tetragonal RuRh5Pt2 (I4/mmm, no. 139) / r2SCAN meta-GGA / unscreened free-electron (Drude) plasma energy: 6.99 eV / minimum Drude plasma frequency over polarization directions: 6.12 eV / lowest plasmon energy: 8.87 eV / −ε1/ε2 at 633 nm: 1.0 / solar absorptance αs (opaque): 17 % / daylight transmission at 10 nm thickness: 10 %
Sc5HfCu6 (Cmmm) / r2SCAN meta-GGA / unscreened free-electron (Drude) plasma energy: 4.27 eV / minimum Drude plasma frequency over polarization directions: 3.80 eV / lowest plasmon energy: 13.20 eV / −ε1/ε2 at 633 nm: 0.28 / solar absorptance αs (opaque): 42 % / daylight transmission at 10 nm thickness: 49 %
ThCr2Si2-type TbIr2Si2 / r2SCAN meta-GGA / unscreened free-electron (Drude) plasma energy: 4.50 eV / minimum Drude plasma frequency over polarization directions: 3.88 eV / solar absorptance αs (opaque): 47 % / daylight transmission at 10 nm thickness: 32 % / average interband ε₂ between 800 and 2500 nm: 23
orthorhombic MgTa5Ir6 (Immm, no. 71) / r2SCAN meta-GGA / unscreened free-electron (Drude) plasma energy: 3.01 eV / minimum Drude plasma frequency over polarization directions: 1.78 eV / solar absorptance αs (opaque): 43 % / daylight transmission at 10 nm thickness: 15 % / width of the photon-energy range with hyperbolic dispersion: 0.11 eV / average interband ε₂ between 800 and 2500 nm: 33
CaAgGe2 (P21/m) / r2SCAN meta-GGA / unscreened free-electron (Drude) plasma energy: 3.88 eV / minimum Drude plasma frequency over polarization directions: 3.41 eV / lowest plasmon energy: 13.47 eV / solar absorptance αs (opaque): 51 % / daylight transmission at 10 nm thickness: 29 % / width of the photon-energy range with hyperbolic dispersion: 0.00 eV
hexagonal hafnium monosulfide (P6_3/mmc, no. 194) / r2SCAN meta-GGA / unscreened free-electron (Drude) plasma energy: 3.92 eV / lowest plasmon energy: 21.33 eV / solar absorptance αs (opaque): 45 % / daylight transmission at 10 nm thickness: 27 % / width of the photon-energy range with hyperbolic dispersion: 0.00 eV / average interband ε₂ between 800 and 2500 nm: 31
triclinic YPtAg (P-1, no. 2) / r2SCAN meta-GGA / unscreened free-electron (Drude) plasma energy: 3.71 eV / minimum Drude plasma frequency over polarization directions: 3.35 eV / lowest plasmon energy: 10.89 eV / −ε1/ε2 at 633 nm: 0.01 / solar absorptance αs (opaque): 46 % / daylight transmission at 10 nm thickness: 36 %
tetragonal SrAg2Ga2 (I4/mmm, no. 139) / r2SCAN meta-GGA / unscreened free-electron (Drude) plasma energy: 5.46 eV / minimum Drude plasma frequency over polarization directions: 4.95 eV / −ε1/ε2 at 633 nm: 0.74 / solar absorptance αs (opaque): 33 % / daylight transmission at 10 nm thickness: 31 % / average interband ε₂ between 800 and 2500 nm: 24
tetragonal Sr2IrPtN (P4/mmm, no. 123) / r2SCAN meta-GGA / unscreened free-electron (Drude) plasma energy: 4.18 eV / minimum Drude plasma frequency over polarization directions: 0.95 eV / lowest plasmon energy: 9.35 eV / −ε1/ε2 at 633 nm: 0.12 / solar absorptance αs (opaque): 45 % / daylight transmission at 10 nm thickness: 37 %
orthorhombic Y4Cu3Zn (Pmmm, no. 47) / r2SCAN meta-GGA / unscreened free-electron (Drude) plasma energy: 4.22 eV / minimum Drude plasma frequency over polarization directions: 3.90 eV / lowest plasmon energy: 12.20 eV / −ε1/ε2 at 633 nm: 0.21 / solar absorptance αs (opaque): 41 % / daylight transmission at 10 nm thickness: 44 %
Zr3PtP (Cmcm) / r2SCAN meta-GGA / unscreened free-electron (Drude) plasma energy: 2.97 eV / minimum Drude plasma frequency over polarization directions: 2.14 eV / lowest plasmon energy: 16.66 eV / −ε1/ε2 at 633 nm: 0.26 / solar absorptance αs (opaque): 43 % / daylight transmission at 10 nm thickness: 29 %
Ruddlesden-Popper BaGd2Mn2O7 (P4_2/mnm, no. 136) / r²SCAN+U / unscreened free-electron (Drude) plasma energy: 2.15 eV / minimum Drude plasma frequency over polarization directions: 0.01 eV / lowest plasmon energy: 12.96 eV / solar absorptance αs (opaque): 76 % / daylight transmission at 10 nm thickness: 83 % / width of the photon-energy range with hyperbolic dispersion: 0.47 eV
orthorhombic Au4InSnBi2 (Imma, no. 74) / r2SCAN meta-GGA / unscreened free-electron (Drude) plasma energy: 7.39 eV / minimum Drude plasma frequency over polarization directions: 7.18 eV / lowest plasmon energy: 9.79 eV / −ε1/ε2 at 633 nm: 1.3 / solar absorptance αs (opaque): 16 % / daylight transmission at 10 nm thickness: 16 %
FeZn7 (Fm-3m) / r2SCAN meta-GGA / unscreened free-electron (Drude) plasma energy: 6.82 eV / lowest plasmon energy: 13.03 eV / −ε1/ε2 at 633 nm: 0.36 / solar absorptance αs (opaque): 30 % / daylight transmission at 10 nm thickness: 17 % / average interband ε₂ between 800 and 2500 nm: 39
tetragonal MnCoZn (I4mm, no. 107) / r2SCAN meta-GGA / unscreened free-electron (Drude) plasma energy: 5.43 eV / lowest plasmon energy: 14.45 eV / solar absorptance αs (opaque): 46 % / daylight transmission at 10 nm thickness: 25 % / width of the photon-energy range with hyperbolic dispersion: 0.00 eV / average interband ε₂ between 800 and 2500 nm: 12
Cu3Ag (Pmmm) / r2SCAN meta-GGA / unscreened free-electron (Drude) plasma energy: 8.60 eV / minimum Drude plasma frequency over polarization directions: 8.42 eV / −ε1/ε2 at 633 nm: 1.8 / solar absorptance αs (opaque): 18 % / daylight transmission at 10 nm thickness: 43 % / width of the photon-energy range with hyperbolic dispersion: 0.00 eV
monoclinic Pd8Cu2Ga (C2/m, no. 12) / r2SCAN meta-GGA / unscreened free-electron (Drude) plasma energy: 4.09 eV / minimum Drude plasma frequency over polarization directions: 3.56 eV / −ε1/ε2 at 633 nm: 0.54 / solar absorptance αs (opaque): 32 % / daylight transmission at 10 nm thickness: 24 % / width of the photon-energy range with hyperbolic dispersion: 0.00 eV
trigonal Sc3Cu2Ga (P-3m1, no. 164) / r2SCAN meta-GGA / unscreened free-electron (Drude) plasma energy: 3.76 eV / minimum Drude plasma frequency over polarization directions: 3.62 eV / lowest plasmon energy: 13.48 eV / solar absorptance αs (opaque): 48 % / daylight transmission at 10 nm thickness: 36 % / width of the photon-energy range with hyperbolic dispersion: 0.00 eV
TiNbInC (P-6m2) / r2SCAN meta-GGA / unscreened free-electron (Drude) plasma energy: 2.92 eV / minimum Drude plasma frequency over polarization directions: 2.15 eV / lowest plasmon energy: 16.24 eV / solar absorptance αs (opaque): 47 % / daylight transmission at 10 nm thickness: 22 % / width of the photon-energy range with hyperbolic dispersion: 0.00 eV
tetragonal Y5Zn2Sb (I4/mcm, no. 140) / r2SCAN meta-GGA / unscreened free-electron (Drude) plasma energy: 1.80 eV / minimum Drude plasma frequency over polarization directions: 1.74 eV / lowest plasmon energy: 13.29 eV / −ε1/ε2 at 633 nm: 0.21 / solar absorptance αs (opaque): 46 % / daylight transmission at 10 nm thickness: 41 %
tetragonal Ca2ZnAl7 (P-4m2, no. 115) / r2SCAN meta-GGA / unscreened free-electron (Drude) plasma energy: 4.29 eV / minimum Drude plasma frequency over polarization directions: 2.14 eV / lowest plasmon energy: 13.36 eV / solar absorptance αs (opaque): 39 % / daylight transmission at 10 nm thickness: 12 % / width of the photon-energy range with hyperbolic dispersion: 0.00 eV
tetragonal Cu2PdSnSe4 (I-42m, no. 121) / r2SCAN meta-GGA / unscreened free-electron (Drude) plasma energy: 3.28 eV / minimum Drude plasma frequency over polarization directions: 3.17 eV / lowest plasmon energy: 16.13 eV / solar absorptance αs (opaque): 59 % / daylight transmission at 10 nm thickness: 64 % / width of the photon-energy range with hyperbolic dispersion: 0.00 eV
BaSrAl2Si2 (P-3m1) / r2SCAN meta-GGA / unscreened free-electron (Drude) plasma energy: 3.51 eV / minimum Drude plasma frequency over polarization directions: 2.56 eV / lowest plasmon energy: 11.73 eV / solar absorptance αs (opaque): 60 % / daylight transmission at 10 nm thickness: 39 % / width of the photon-energy range with hyperbolic dispersion: 0.11 eV
BaZr2Se4 (Cmcm) / r²SCAN+rVV10 / unscreened free-electron (Drude) plasma energy: 1.63 eV / minimum Drude plasma frequency over polarization directions: 0.95 eV / lowest plasmon energy: 14.37 eV / solar absorptance αs (opaque): 67 % / daylight transmission at 10 nm thickness: 53 % / width of the photon-energy range with hyperbolic dispersion: 0.23 eV
orthorhombic Rh3Zn2Ge (Cmmm, no. 65) / r2SCAN meta-GGA / unscreened free-electron (Drude) plasma energy: 4.84 eV / minimum Drude plasma frequency over polarization directions: 4.70 eV / lowest plasmon energy: 19.12 eV / solar absorptance αs (opaque): 46 % / daylight transmission at 10 nm thickness: 24 % / width of the photon-energy range with hyperbolic dispersion: 0.00 eV
orthorhombic Y3Ru2Rh (Cmmm, no. 65) / r2SCAN meta-GGA / unscreened free-electron (Drude) plasma energy: 5.81 eV / minimum Drude plasma frequency over polarization directions: 5.65 eV / lowest plasmon energy: 11.52 eV / −ε1/ε2 at 633 nm: 0.18 / solar absorptance αs (opaque): 41 % / daylight transmission at 10 nm thickness: 39 %
tetragonal HfNiPt (P4/nmm, no. 129) / r2SCAN meta-GGA / unscreened free-electron (Drude) plasma energy: 3.88 eV / minimum Drude plasma frequency over polarization directions: 3.10 eV / lowest plasmon energy: 14.66 eV / solar absorptance αs (opaque): 38 % / daylight transmission at 10 nm thickness: 14 % / width of the photon-energy range with hyperbolic dispersion: 0.00 eV
tetragonal La2Ir4Ga3Sb (P-4m2, no. 115) / r2SCAN meta-GGA / unscreened free-electron (Drude) plasma energy: 3.48 eV / minimum Drude plasma frequency over polarization directions: 1.95 eV / lowest plasmon energy: 14.45 eV / −ε1/ε2 at 633 nm: 0.14 / solar absorptance αs (opaque): 43 % / daylight transmission at 10 nm thickness: 26 %
orthorhombic La2RhIrSn4 (Amm2, no. 38) / r2SCAN meta-GGA / unscreened free-electron (Drude) plasma energy: 4.28 eV / minimum Drude plasma frequency over polarization directions: 2.34 eV / lowest plasmon energy: 13.50 eV / solar absorptance αs (opaque): 48 % / daylight transmission at 10 nm thickness: 33 % / width of the photon-energy range with hyperbolic dispersion: 0.00 eV
tetragonal Pt12AuSb3 (P4/mmm, no. 123) / r2SCAN meta-GGA / unscreened free-electron (Drude) plasma energy: 2.22 eV / minimum Drude plasma frequency over polarization directions: 2.00 eV / lowest plasmon energy: 22.89 eV / solar absorptance αs (opaque): 40 % / daylight transmission at 10 nm thickness: 13 % / width of the photon-energy range with hyperbolic dispersion: 0.00 eV
tetragonal YbNi4As2 (P4_2/mnm, no. 136) / r2SCAN meta-GGA / unscreened free-electron (Drude) plasma energy: 3.00 eV / minimum Drude plasma frequency over polarization directions: 2.79 eV / lowest plasmon energy: 17.52 eV / −ε1/ε2 at 633 nm: 0.16 / solar absorptance αs (opaque): 41 % / daylight transmission at 10 nm thickness: 32 %
orthorhombic Ta3Ru4Ge (Pmmm, no. 47) / r2SCAN meta-GGA / unscreened free-electron (Drude) plasma energy: 4.59 eV / minimum Drude plasma frequency over polarization directions: 2.74 eV / lowest plasmon energy: 23.43 eV / solar absorptance αs (opaque): 44 % / daylight transmission at 10 nm thickness: 14 % / width of the photon-energy range with hyperbolic dispersion: 0.00 eV